amorphous InGaZnO4 of low density (4.75 g/cm³), Ga atom (neighbours O at 1.80, 1.89 and 1.99 Å; H at 1.59 Å; nearest metal Zn at 3.20 Å; 1.59 Å from the defect) at an O vacancy holding one H (charge -1; as H on metal; the missing O was bonded to 2 In, 1 Ga and 1 Zn; nearest metals Ga at 1.7 Å, Zn at 2.6 Å, In at 2.6 Å, In at 3.0 Å and Zn at 3.4 Å); HSE06 ΔSCF on r2SCAN geometries (remark: not checked against measurements; a learned potential made the glass; it may ionize in a larger cell; metals trap two of the electrons, and in HSE06 such forms are almost never as stable as charge +1; includes a lasting rearrangement of the glass; without the cell's charged background, about 0.2 eV higher per unit of positive charge); Ga 2p core-level binding energy shift relative to the Ga average in the defect-free film: -0.29 eV
one K atom on a free-standing 1H-WS2 monolayer with a top-bottom S vacancy pair at the closest possible separation; HSE06+rVV10 on r2SCAN+rVV10 geometries (remark: the same calculation in r2SCAN+rVV10 missed its lab check); binding strength at the deepest site, measured from the isolated atom (positive if bound): 2.64 eV; penetration transition-state energy vs. free atom: 6.41 eV; most favorable site energy, adatom on the perfect sheet as reference: -1.24 eV; energy of the penetration transition state referenced to the adatom on the pristine sheet: 7.81 eV